First-principles data

Ba3LaAs2 (1 0 0) (Immm), 9.3 Å thick layer
functional: DFT (r2SCAN)
γ_surf: 0.4 J/m²